Simulation summary

We ran r²SCAN on a nitrogen dopant on an oxygen site neighboring interstitial hydrogen in beta-Ga2O3 (C2/m) (q = 0, 3-fold coordinated O site, host O–Ga bond lengths 1.84–1.94 Å) and found that its average Bader charge of 2 Ga atoms 2.0 Å from the defect center is 1.84 e, its QTAIM charge of a single Ga atom 2.1 Å away from the defect centre is 1.94 e, its QTAIM charge of a single O atom 2.2 Å away from the defect centre is -1.30 e, its average Bader charge of 4 O atoms 2.7 Å from the defect center is -1.31 e, its average Bader charge of 2 Ga atoms 2.9 Å from the defect center is 1.90 e and its QTAIM charge of a single Ga atom 3.0 Å away from the defect centre is 1.99 e.